First-principles data

Task: estimate the r2SCAN+rVV10 result for the ligand transfer F* + AlCl(CH3)2 → Cl* + AlF(CH3)2, which hands Cl to a top Al atom (originally bonded to 2 O and 2 F) on amorphous Al2O3 film surface carrying 7.2 fluorine atoms per nm² (periodic surface cell, 1.11 nm² in area) (remark: one patch of a glass that a learned potential made; the surface is metastable, as it has a lower form).
Answer: Cl-Al distance at the transition state (a bond that the reaction forms) 2.16 Å, Al-F distance at the transition state (a bond that the reaction forms) 1.74 Å, Al-Cl distance at the transition state (a bond that the reaction breaks) 3.10 Å, F-Al distance at the transition state (a bond that the reaction breaks) 1.87 Å and lower bound on the transition state's imaginary frequency 101 cm-1

Task: estimate the r2SCAN+rVV10 result for the ligand transfer F* + SiCl4 → Cl* + SiFCl3, which hands Cl to a top Al atom (originally bonded to 5 F) on amorphous AlF3 (a-AlF3) (periodic surface cell, 1.39 nm² in area) (remark: one site of one small amorphous model).
Answer: Cl-Al distance at the transition state (a bond that the reaction forms) 2.28 Å, Si-F distance at the transition state (a bond that the reaction forms) 1.79 Å, Si-Cl distance at the transition state (a bond that the reaction breaks) 2.37 Å, F-Al distance at the transition state (a bond that the reaction breaks) 1.86 Å and lower bound on the transition state's imaginary frequency 50 cm-1